{"formula": "alpha-Al2O3", "sg": "R-3c", "case": "Ca on Al's site next to Ge on Al's site, charge +1, spin 1/2, about C1 symmetry, nucleus: Al with 6 O at 1.80 to 2.18 Å, 2.18 Å from the atom with the most spin", "xc": "r2SCAN on HSE06 geometries", "²⁷Al nuclear quadrupole coupling constant (NQCC) [MHz]": -6.75, "Voronoi atomic spin population ρ [electrons]": -0.005}
{"formula": "In-Ga-Zn oxide (amorphous, 2:1:1 metal atomic ratio)", "case": "nearest metal to an H on metal at an O vacancy holding one H (charge +1)", "xc": "HSE06 ΔSCF on r2SCAN geometries", "remark": "not checked against measurements; a learned potential made the glass; without the cell's charged background, about 0.2 eV higher per unit of positive charge", "Ga 2p BE shift vs. the defect-free film's Ga mean (average of 8 Ga sites) [eV]": 0.27, "Ga 2p CLS (min. of 8 Ga sites, site BE minus average Ga BE in the defect-free film) [eV]": -0.05, "highest Ga 2p core-level shift among 8 Ga sites, relative to the mean Ga 2p binding energy of the defect-free film [eV]": 0.63}